First-principles data

Compound  Symmetry  Case  Method  Remark  Number of unpaired electrons (q = +1)  Number of unpaired electrons (q = 0)  Number of unpaired electrons (q = -2)
GeO6Te2  P2_1/c  O self-interstitial  r2SCAN with HSE06 band edges  further charges may be stable  1  0.00  0.00